Calculations on orthorhombic GdFe(CN)6·4H2O (Cmcm) with r2SCAN+rVV10 yield a zz component of the Gd electric-field-gradient tensor in its principal axis system of 7.76 ×10²¹ V/m², a (V_xx − V_yy)/V_zz at the Gd site of 0.84, a size of the Gd NMR quadrupolar coupling C_Q of 238 MHz, a highest-frequency Gd NQR line of 132 MHz, a zz component of the Fe electric-field-gradient tensor in its principal axis system of 11.0 ×10²¹ V/m² and a (V_xx − V_yy)/V_zz at the Fe site of 0.86.